crystal, system, theory, pull-back force on NH at 59.51 fs [eV/Å], pull-back force on NH at 74.95 fs [eV/Å], pull-back force on NH at 91.82 fs [eV/Å]
"OH/NH-terminated β-Si3N4(0001) (6.0 and 6.0 nm⁻², respectively)", "recoil ejection of NH from the surface, recoil: 11.47 eV to whole NH, direction: outward normal, N-Si bonds to surface: 2, depth of group's N below highest atom: 1.35 Å, cell: 1.50 nm², temperature: 0 K, one trajectory", r²SCAN molecular dynamics, 0.31, 0.15, 0.07